First-principles data

We ran r2SCAN+D3(BJ) on BrI<sub>3</sub>O<sub>4</sub>Sc<sub>4</sub> (Cm) (remark: doubtful: the cell and its end members may not have kept one structure) and found that its energy of mixing from ScOI and ScOBr in the C2/m structure is -6.062 meV/atom.